First-principles data

Formula; Method; Remark; Result
film of TiAl (101) on NbC (001) (rock salt structure); r²SCAN+rVV10; this method failed its lab check; "interfacial work of separation 2.83 J/m²; work of adhesion (capped at twice the metal surface energy) 2.83 J/m²; θ_c 68 deg"
Ti (10-11)/Ta2O5 (110) stack; r²SCAN+rVV10; this method failed a lab check: work of separation; interfacial work of separation 3.33 J/m²
InGaAs2 (100) [zincblende (110)]/perovskite CaSnO3 (001) stack; r²SCAN+rVV10; -; "interfacial work of separation 1.23 J/m²; smallest cross-interface atomic separation 2.20 angstrom; dipole potential step across the interface 0.90 eV"
Pnnm FeSe2(101) on P21/c As2Se3(010); r²SCAN+rVV10; -; "interfacial work of separation 0.38 J/m²; smallest cross-interface atomic separation 2.77 angstrom; dipole potential step across the interface 0.13 eV"
Pm-3m BaMoO3(111) on P-3m1 Sb2Te(0001); r²SCAN+rVV10; -; "interfacial work of separation 1.32 J/m²; smallest cross-interface atomic separation 2.57 angstrom; contact potential difference -0.42 eV"
Sc2O3 (110)/BeS (110) stack; r²SCAN+rVV10; -; "interfacial work of separation 1.89 J/m²; smallest cross-interface atomic separation 1.57 angstrom; dipole potential step across the interface -2.78 eV"
ZnSe (110)/Si (110) stack; r²SCAN+rVV10; -; "interfacial work of separation 1.99 J/m²; smallest cross-interface atomic separation 2.33 angstrom; dipole potential step across the interface -0.32 eV"
R-3m Sb2Te3(0001) on Pbcm PbO(100); r²SCAN+rVV10; -; "interfacial work of separation 0.33 J/m²; smallest cross-interface atomic separation 3.85 angstrom; dipole potential step across the interface 0.25 eV"
YSi (001)/CaTiO3 (010) stack; r²SCAN+rVV10; this method failed a lab check: work of separation; interfacial work of separation 1.60 J/m²
ZnO (11-20)/RbAgO (101) stack; r²SCAN+rVV10; -; "interfacial work of separation 0.82 J/m²; smallest cross-interface atomic separation 1.92 angstrom; dipole potential step across the interface 2.08 eV"
ScSe (100)/Mo (111) stack; r²SCAN+rVV10; -; "interfacial work of separation 2.37 J/m²; smallest cross-interface atomic separation 2.54 angstrom; contact potential difference -0.75 eV"
Ni2Si (001)/CuAl (11-2) stack; r²SCAN+rVV10; -; "interfacial work of separation 3.71 J/m²; smallest cross-interface atomic separation 2.31 angstrom; contact potential difference 0.45 eV"
Cd(0001) on Ru-ended RuSi(111) (caesium chloride structure); r²SCAN+rVV10; -; "interfacial work of separation 2.34 J/m²; work of adhesion (capped at twice the metal surface energy) 0.92 J/m²; θ_c 0 deg; equilibrium interfacial distance d_0 1.96 angstrom"
1T'-MoTe2 (001)/GaAs (110) stack; r²SCAN+rVV10; this method failed a lab check: work of separation; interfacial work of separation 0.23 J/m²
SrHg (110)/HgCdTe2 (100) [zincblende (110)] stack; r²SCAN+rVV10; this method failed a lab check: work of separation; interfacial work of separation 1.31 J/m²
CuAu(101) on KCl(001) (rock salt structure); r²SCAN+rVV10; this method failed a lab check: a work of adhesion's change between two substrates; "interfacial work of separation 0.45 J/m²; work of adhesion (capped at twice the metal surface energy) 0.45 J/m²; θ_c 133 deg"